{"compound": "Cu2CoI4", "space_group": "Fmm2, no. 42", "system": "+0.75% biaxial strain in the (001) plane", "method": "LDA", "magnetization M [μ_B/atom]": 0.00}
{"compound": "Y2MnPt4As3", "space_group": "P-4m2", "system": "on the lattice of Y2MnNi4As3", "method": "PBEsol", "magnetization M [μ_B/atom]": 0.29}
{"compound": "MnB4", "space_group": "Immm", "system": "+4.5% shear strain between [001] and [100]", "method": "v2-sregTM", "magnetization M [μ_B/atom]": 0.12}
{"compound": "Ni8N", "space_group": "Fm-3m, no. 225", "system": "+1.5% uniaxial strain along [001], other dimensions held", "method": "LDA", "magnetization M [μ_B/atom]": 0.24}